In the lab, bulk Si (diamond, Fd-3m) shows a smallest direct gap of 3.4 eV (approximate). When the (1 1 0) face of elemental silicon (Si) (17.4 Å film, hydrogen-capped) is calculated with DFT-PBE, the calculated lowest direct band-gap energy E_dir is 0.866 eV.

Measurements on bulk ZnS (β, F-43m) find a band gap of 3.6 eV (0 K). We ran DFT (LDA) on 15R-zinc monosulfide(11-20) [R3m, No. 160] (5.7 Å film) and found that its calculated lowest direct band-gap energy E_dir is 2.597 eV.

When the (010) surface of BaPCl [Cc] (4.7 Å film) is calculated with HSE06@PBE, the calculated lowest direct band-gap energy E_dir is 2.030 eV.

When the indium aluminum arsenide In2AlAs3 [Imm2, No. 44] is calculated with DFT-HSE06, the calculated lowest direct band-gap energy E_dir is 1.213 eV.